DFT results

At the r2SCAN level, ZrPtNi2Pd2 in Imm2 shows a density of states within about 0.4 eV of the Fermi level of 0.857 states/eV per atom, a shear modulus (Hill average) of 82.74 GPa, a Young's modulus (Hill average) of 218.9 GPa, a Poisson's ratio (Hill average) of 0.323, a longitudinal speed of sound in a polycrystal of 5.173 km/s and a transverse speed of sound in a polycrystal of 2.646 km/s.
According to MS-B86bl, a neutral Pt vacancy in LaRhPtAl2 in P4/nmm (30-atom cell) has a density of states within about 0.4 eV of the Fermi level of 0.577 states/eV per atom.